{"formula": "Ti4VBi2", "sg": "I4/mcm, No. 140", "xc": "r²SCAN", "average volume per atom [Å³/atom]": 21}
{"formula": "Mg2PtAl", "sg": "P63/mmc, No. 194", "xc": "GGA-PBEsol", "average volume per atom [Å³/atom]": 18}
{"formula": "RbTlIn2I4", "sg": "P2/m, No. 10", "xc": "PET-MAD-S 1.6 (machine-learned potential)", "average volume per atom [Å³/atom]": 44}
{"formula": "Mg3STe2", "sg": "Imm2, No. 44", "xc": "GGA-PBEsol", "remark": "doubtful: it relaxed to a cell whose proportions differ from the given one's by over 8%", "average volume per atom [Å³/atom]": 29}
{"formula": "Ag7Au2", "sg": "C2/m", "xc": "HISS", "average volume per atom [Å³/atom]": 18}
{"formula": "SrCa5Se6", "sg": "P-62m, No. 189", "xc": "MACE-MPA-0 (machine-learned potential)", "average volume per atom [Å³/atom]": 28}
{"formula": "InAlTe3", "sg": "P21/c, No. 14", "xc": "r²SCAN", "average volume per atom [Å³/atom]": 35}
{"formula": "Sc4Ti4SiGe3", "sg": "I4mm, No. 107", "xc": "GGA-PBEsol", "average volume per atom [Å³/atom]": 18}